Computed values

Formula & Symmetry & Method & Result \\
\hline
cobalt(II) sulfate (CoSO$_4$) & P3$_1$21 & r²SCAN+U & mean combined spin moment of each Co atom and the polarization it induces 3 Bohr magnetons \\
AlMnPb$_2$S$_5$ & Cmc2$_1$ & r2SCAN & atomic volume 22.6 Å3/atom \\
PdZnInGa & Cm & r2SCAN & unsigned quadrupole coupling constant (QCC) of Zn 13.6 MHz; highest ν$_{NQR}$(Zn) 4.00 MHz; V$_{zz}$(In) -11.8 ×10²¹ V/m²; In-site field-gradient asymmetry parameter 0.61; unsigned quadrupole coupling constant (QCC) of In 220 MHz; highest ν$_{NQR}$(In) 35.5 MHz \\
Cr$_8$MnCu$_3$Se$_{16}$ & R3m & r2SCAN & formation enthalpy -0.76 eV per atom \\
CsKFe2Cl8 & C2/m & r²SCAN+U+rVV10 & E above hull 36 meV per atom; mass density 2.47 g/cc \\
NiNb$_2$Se$_6$ & C2/m & r²SCAN+rVV10 & worst-axis resistivity scaling figure of merit ρ$_0$ × λ 865 ×10⁻¹⁶ Ω m² \\
Pt$_5$Ni$_5$Mo$_2$ & C2/m & r2SCAN & DOS at E$_F$ with SOC 0.82 per eV per atom \\
Ba2SrV2O8 & R-3m & r2SCAN & electron DOS effective mass 4.9 m0; electron effective density of states (Nc) at 300 K 2.7e+20 per cm³; energy separation between the two lowest conduction bands 0.21 eV; m$_h$* 3.6 m0; hole DOS effective mass 6.1 m0; N$_v$ at 300 K 3.8e+20 per cm³ \\
TaFe4Pd & F-43m & r2SCAN & absolute local spin moment on Ta including SOC 0.69 Bohr magnetons; absolute local spin moment on Fe including SOC 2.59 Bohr magnetons; absolute local spin moment on Pd including SOC 0.22 Bohr magnetons; net μ$_{spin}$ (SOC) 9.22 μB per formula unit \\
Ti$_2$Br$_3$Cl$_3$ & Pm & r²SCAN+U+rVV10 & Ti–Cl nearest-neighbor distance 2.43 Å; Ti–Br nearest-neighbor distance 2.58 Å \\
CoAsTe & Pmn2$_1$ & r2SCAN & density of states at the Fermi level 0.16 per eV per atom \\
La3Ir2Al4 & C2/m & r2SCAN & reflectance at a wavelength of 450 nm 51 %; reflectance at a wavelength of 550 nm 52 %; reflectance at a wavelength of 633 nm 55 %; reflectance at a wavelength of 650 nm 56 % \\
RbTlCaF4 & I4mm & r2SCAN & V$_{zz}$(Ca) 0.67 ×10²¹ V/m²; Ca-site field-gradient asymmetry parameter 0.00; unsigned quadrupole coupling constant (QCC) of Ca 0.661 MHz; highest ν$_{NQR}$(Ca) 0.142 MHz \\
Ra2CuHgO4 & P4/mmm & r2SCAN & in-plane (ab) hole effective mass 0.34 m0 \\
SnGaAu$_3$ & C2/m & r2SCAN & volume-specific absorption cross-section σ$_{abs}$/V of a small sphere in H₂O (400–700 nm) 12 μm²/μm³; volume-specific absorption cross-section σ$_{abs}$/V of a small sphere in H₂O (700–1350 nm) 2.4 μm²/μm³ \\
A15 tungsten & - & r2SCAN & number of 5d electrons per tungsten atom in filled states 4.9; centroid of the occupied W 5d PDOS (E$_F$ = 0) -3.02 eV \\
Ga$_6$Ir$_5$ & Immm & r2SCAN & bulk modulus 207 GPa \\
GaMoVC & P$\bar{3}$m1 & r2SCAN & average imaginary part of the interband relative permittivity (800–2500 nm) 29 \\
NiFr$_2$H$_4$ & P4$_2$/mnm & r2SCAN & number of 3d electrons per nickel atom in filled states 8.9; barycentre of the filled part of the Ni 3d band referenced to the valence band edge E$_v$ -0.69 eV; number of 1s electrons per hydrogen atom in filled states 1.4; barycentre of the filled part of the H 1s band referenced to the valence band edge E$_v$ -2.91 eV \\
La3Pt2Al4 & C2/m & r2SCAN & reflectance at a wavelength of 450 nm 50 %; reflectance at a wavelength of 550 nm 55 %; reflectance at a wavelength of 633 nm 55 %; reflectance at a wavelength of 650 nm 56 % \\
Na2MgGaF7 & Imma & r²SCAN with spin–orbit coupling & valence-band spin splitting Δ$_v$ 0.00 meV; coefficient α of the SOC-induced valence-band spin splitting 0.00 eV Å; conduction-band spin splitting 0.00 meV; SOC-induced spin-splitting parameter α (conduction band) 0.00 eV Å \\
Mo$_3$WV$_4$ & Pmmm & r2SCAN & V 3d partial density of states at the Fermi level per eV per V atom 0.60; W 5d partial density of states at the Fermi level per eV per W atom 0.47; Mo 4d partial density of states at the Fermi level per eV per Mo atom 0.45 \\
PrH$_2$Br & R$\bar{3}$m & r²SCAN+rVV10 & energy separation ΔE to the next valence band 1.45 eV \\
In$_3$MgLa & I$\bar{4}$m2 & r2SCAN & unscreened free-carrier plasma energy ħω_p 3.85 eV; lowest bare plasma energy over all polarisations 3.48 eV; lowest plasmon energy 11.42 eV; solar-weighted absorptance of an optically thick sample 41 %; T$_{vis}$ of a 10 nm film 18 %; hyperbolic bandwidth 0.00 eV \\